Compound  Space group  System  Functional  Surface energy [J/m2]
NiAl5  P2/m  (001) surface, 6.6 Å film  r²SCAN  0.96